DFT results

When interstitial Mg in amorphous La2O3 (total charge +2, sample mean over the set of cells) is calculated with HSE06 on r2SCAN geometries (remark: not checked against measurements; a learned potential made the glass; may be too low, as a lower state was found; a lower path may be missing), the barrier to migrate 10 Å from its lowest site is 3.31 eV.